Calculations on the dissociation of adsorbed CH3NN into adsorbed CH2NN and H on Pt(111) with harmonic transition-state theory on RPBE//rev-vdW-DF2 yield a log10 of the forward rate constant in s⁻¹ at 200 °C of -1.1, a log10 of the forward rate constant in s⁻¹ at 300 °C of 1.2, a log10 of the forward rate constant in s⁻¹ at 400 °C of 2.8 and a 300 °C reverse rate constant per site at unit coverages, log10(k/s⁻¹) of 2.5.
Calculations on the reaction AlH(CH3)2* → Al(CH3)2* + H* on Al/Ni-terminated NiAl(110) precovered with 2.4 (Cp) per nm² (1.64 nm² cell) with optB88-vdW//rev-vdW-DF2 (remark: the same calculation in rev-vdW-DF2 missed its lab check on clean surfaces' barriers; the layer rearranges into a higher form than its reference, and a lower one may exist; the search may have missed a lower arrangement of the layer; any barrier to entering the layer is left out) yield an apparent activation energy relative to the gas-phase reactant of -1.55 eV.